{"formula": "carbon segregated at the Ir(111)∥Ti(0001) coincidence interface", "case": "1.02 nm² of interface per solute atom, supercell with 16:13 surface cells, rotation angle 13.9°, in-plane strains in Ti of 2.7% and 2.7%", "xc": "RPBE", "remark": "not checked against measurements; an idealized interface, with no sites tried inside the Ti; the interface's composition is only metastable; a lower structure may exist", "E_seg at the most stable segregation site, relative to an interstitial site in bulk Ir (negative if bound) [eV]": -2.08}
{"formula": "SiMeCl3 adsorbed on bare C54-TiSi2(001)", "case": "molecularly adsorbed at 0.64 per nm²", "xc": "rev-vdW-DF2", "remark": "not checked against measurements; the thin slab distorts; the surface is metastable, as it has a lower form; at best metastable, as a reacted form is lower in r2SCAN+rVV10", "binding energy to the surface (negative if bound) [eV]": -0.79}
{"formula": "oxygen vacancy (V_O) in low-density amorphous InGaZnO4 (ρ = 5.53 g/cm³)", "case": "structure 5, 168 atoms per cell, E_F = E_C, μ = ½E(O2)", "xc": "HSE06 (relaxed in HSE06)", "remark": "a learned potential made the glass; not checked against measurements; corrected for the glass's own relaxation", "combined formation (lowest) and long-range migration energy, E_f + E_b, in the +2 charge state [eV]": 4.02}
{"formula": "w-Al0.67Sc0.33N:(Zn,O) with Zn substituting 2.08% of cations and O substituting 2.08% of anions", "case": "zero external stress, random alloy modelled by one Al31Sc16ZnN47O SQS", "xc": "LDA", "remark": "not checked against measurements", "a-axis lattice constant [Å]": 3.252, "c-axis lattice parameter [Å]": 4.896}
{"formula": "gaseous SiHBr3", "case": "name: tribromosilane", "xc": "B2GP-PLYP-D3(BJ)//ωB97X-D3(BJ)", "remark": "not checked against measurements", "adiabatic electron affinity (AEA) [eV]": 0.90, "anion VDE [eV]": 2.69}
{"formula": "bare Ru(0001)", "case": "full inhibitor layer of pyridine (bound by pyridine → pyridine*), 1.57 nm² cell, 2.5 molecules per nm²", "xc": "transition-state theory on optB88-vdW//r²SCAN+rVV10", "remark": "r2SCAN+rVV10 missed its lab check on layers' densities and losses", "log10 of the molecular desorption rate constant in s⁻¹ at 150 °C": -3.5, "log10 of the molecular desorption rate constant in s⁻¹ at 250 °C": 0.6, "log10 of the molecular desorption rate constant in s⁻¹ at 350 °C": 3.3, "log10 of the molecular desorption rate constant in s⁻¹ at 450 °C": 5.3}
{"formula": "a-GaZnO (Ga:Zn = 1:1)", "case": "Zn atom (bonded to 4 O; 2.41 Å from the defect) at interstitial H (charge -1; as H on metal; nearest metals Ga at 1.6 Å, Zn at 2.4 Å, Ga at 3.0 Å, Ga at 3.2 Å and Zn at 3.3 Å)", "xc": "r²SCAN", "remark": "such values missed their lab check; a learned potential made the glass; usually not the lowest form at this charge", "⁶⁷Zn quadrupole coupling constant (C_Q) [MHz]": 22.7, "asymmetry parameter η of the electric field gradient tensor": 0.64}
{"formula": "a-GaZnO (Ga:Zn = 5:1)", "case": "Ga atom (bonded to 5 O at 1.84 to 2.18 Å), sample 2, generated by quenching, no defect introduced", "xc": "HSE06 on r²SCAN geometries", "remark": "such values missed their lab check; a learned potential made the glass; the sign means little, as η is near 1", "⁷¹Ga quadrupole coupling constant (C_Q) [MHz]": 15.9}
{"formula": "an isolated pair of neutral Rb and Y atoms", "case": "lowest electronic state found, head-on collision, by centre-of-mass energy", "xc": "scalar-relativistic PBE0", "remark": "not checked against measurements", "closest-approach distance at 1 eV [Å]": 2.535, "closest-approach distance at 3 eV [Å]": 2.211, "closest-approach distance at 10 eV [Å]": 1.856, "closest-approach distance at 30 eV [Å]": 1.531, "closest-approach distance at 100 eV [Å]": 1.191, "closest-approach distance at 300 eV [Å]": 0.901}
{"formula": "AlN", "sg": "P63mc", "case": "Frank–Shockley partial, Burgers vector 1/6⟨2-203⟩, line along ⟨11-20⟩, fault plane (0001), lowest core structure found, dipole array with cores 16 Å apart", "xc": "r²SCAN", "remark": "not checked against measurements", "length of the most compressed Al-N bond, N core [Å]": 1.77, "d_max(Al–N) at the N core [Å]": 2.10, "d(N-N) at the N core [Å]": 1.58}
{"formula": "amorphous Al2O3 with 7.2 OH per nm²", "case": "reaction [C3H7O]* + MoO2Cl2 → Cl* + [C3H7O]MoO2Cl at a full inhibitor layer of isopropanol (bound by iPrOH + OH* → C3H7O* + H2O; 3.6 per nm²), less one molecule per cell,, 1.11 nm² cell", "xc": "HSE06-D3(BJ)//r²SCAN+rVV10", "remark": "not checked against measurements; one patch of a glass that a learned potential made; the slab has a lower form", "reaction energy to the adsorbed products, relative to the separated reactants [eV]": -0.92, "overall reaction energy, separated reactants to separated products [eV]": -0.15}
{"formula": "palladium (Pd)", "sg": "Fm-3m", "case": "C trapped at a vacancy, C 5-fold coordinated to Pd, vacancy creation included, relative to C in diamond", "xc": "r²SCAN", "remark": "not checked against measurements; run without spin, though r2SCAN would give the crystal moments; a site further from the vacancy may bind it more", "solution energy without ZPE correction [eV]": 1.54}
{"formula": "clean CoSi2(111) surface with Si–Co–Si trilayer termination", "case": "surface Si atom (bonded to 3 Co and 2 Si, and to O of the adsorbate; level with the adsorbate-free surface's top heavy atom) beside reacted CF3COOH (split into OH (on Co and Si) and C2F3O (on Co and Si)), adsorption density 0.91 nm⁻²", "xc": "RPBE ΔSCF on r²SCAN+rVV10 geometries", "remark": "its lab check passed, but had no case like this; other products may be lower", "silicon 2p3/2 electron binding energy below the Fermi level after calibration against a single experimental peak [eV]": 99.86, "Si 2p3/2 CLS relative to the substrate component [eV]": 0.36}
{"formula": "alpha-quartz silicon(IV) oxide", "case": "defect pair of a native O interstitial and C on the Si site, charge +1, spin 1/2, about C1 symmetry, nucleus: Si with 4 O at 1.61 to 1.62 Å, 3.75 Å from the atom with the most spin", "xc": "HSE", "remark": "the isotropic part lacks core polarization", "²⁹Si principal hyperfine coupling constant (smallest in magnitude) [MHz]": -0.18, "middle principal silicon-29 HFC value by magnitude [MHz]": -0.23, "²⁹Si principal hyperfine coupling constant of largest magnitude [MHz]": -1.07}
{"formula": "CH3C(CH2)OH adsorbed on RhSi(011) (MnP type, b < a < c setting) with Si termination", "xc": "RPBE//rev-vdW-DF2", "remark": "the same calculation in rev-vdW-DF2 missed its lab check", "ΔE_ads (negative for stable adsorption) [eV]": -0.26, "formation energy relative to CH4(g), H2O(g) and H2(g) [eV]": 3.46}
{"formula": "H2(a) + F(a) → HF(a) + H(a) on Rh(111)", "xc": "harmonic transition-state theory on RPBE//rev-vdW-DF2", "log10 of the forward rate constant in s⁻¹ at 200 °C, per site at unit coverages": 10.9, "log10 of the forward rate constant in s⁻¹ at 300 °C, per site at unit coverages": 11.1, "log10 of the forward rate constant in s⁻¹ at 400 °C, per site at unit coverages": 11.2, "base-10 logarithm of the per-site reverse rate constant in s⁻¹ at 300 °C and unit coverages": 4.9}
{"formula": "silver cluster containing 3 atoms, supported on copper(111)", "case": "unreacted with the surface", "xc": "r²SCAN+rVV10", "remark": "this method missed its lab check", "energy of the heaped or upright form less the flat-lying form [eV]": 1.04}
{"formula": "elementary step CH3CHCH2* + * → CH2CHCH2* + H* on Mo(110)", "xc": "optB88-vdW//rev-vdW-DF2", "remark": "not checked against measurements", "reaction energy with each species adsorbed separately [eV]": -0.61}
{"formula": "gas-phase ligand exchange between In(CH3)3 and SiH2Cl2 to form In(CH3)2Cl and SiH2ClCH3", "xc": "transition-state theory with Eckart tunneling on ωB97M-V//ωB97X-D3(BJ)", "remark": "not checked against measurements", "common logarithm of the high-pressure limiting rate coefficient in cm³ molecule⁻¹ s⁻¹ at 100 °C": -26.2, "common logarithm of the high-pressure limiting rate coefficient in cm³ molecule⁻¹ s⁻¹ at 200 °C": -23.9, "common logarithm of the high-pressure limiting rate coefficient in cm³ molecule⁻¹ s⁻¹ at 300 °C": -22.4, "common logarithm of the high-pressure limiting rate coefficient in cm³ molecule⁻¹ s⁻¹ at 400 °C": -21.3}
{"formula": "β-trisilicon tetranitride", "case": "Re on the Si site, total spin moment of 1 μB in the -4 charge state and 2 μB in the -5 charge state, with a metastable structure in the -5 charge state", "xc": "DD-r²SCAN", "remark": "one charge is never the lowest (negative U); an unsure charge correction; such barriers missed their lab check, and real ones can be far lower", "ΔE_b for electron capture, q = -4 (classical, from potential energy curves along the configuration coordinate) [eV]": 0.08, "Marcus barrier for electron capture in charge state -4 [eV]": 0.05}
{"formula": "Pca2₁ HfO2 with 6.25% Al on cation sites, compensated by vacancies on 1.56% of O sites", "case": "(001) film with ε_xx = ε_yy = -2% in the film plane, one Hf30Al2O63 SQS supercell, all polar units switched together via the tetragonal phase", "xc": "r²SCAN", "remark": "the same calculation in r2SCAN+rVV10 missed its lab check; real films switch at far lower fields", "E_c,int from the path's maximum slope, forward direction [MV/cm]": 20.7, "intrinsic coercive field from the maximum slope of the switching path, backward [MV/cm]": 11.8}
{"formula": "water-induced splitting of the SiF3-OB(OH)2 cluster (borosilicate glass model) at its Si-O linkage in aqueous medium", "case": "+3 explicit H2O, pure H2O, associative", "xc": "ωB97M-V/SMD//B3LYP-D4", "remark": "this method missed its lab check", "ΔG‡ component at 25 °C from the electronic energy in vacuum [kJ mol⁻¹]": -4.8, "solvation part of ΔG_act (continuum model, T = 25 °C) [kJ mol⁻¹]": -11.7, "zero-point vibrational energy (ZPVE) contribution to the Gibbs energy of activation at 25 °C [kJ mol⁻¹]": 4.3, "thermal enthalpy component of the free energy barrier at 25 °C [kJ mol⁻¹]": 2.4, "activation entropy term −TΔS‡ at 25 °C [kJ mol⁻¹]": 38.5}
{"formula": "reaction Hf(N(CH3)2)(NH3)* → Hf(HN(CH3)2)(NH2)* on Hf/N-terminated HfN(100)", "xc": "RPBE//rev-vdW-DF2", "remark": "this method puts whole depositions too far uphill; the program warned about an electronic state", "reaction energy with each species adsorbed separately [eV]": -0.35}
{"formula": "the reaction Al(CH2CHCH2)Cl2* → Al(CH2CHCH2)Cl* + Cl* on Al/Ir-terminated IrAl(110)", "xc": "RPBE//rev-vdW-DF2", "E_TS − E_IS, with the adsorbed reactant as initial state [eV]": 0.23, "E_TS − E(gas-phase reactant) [eV]": -1.18}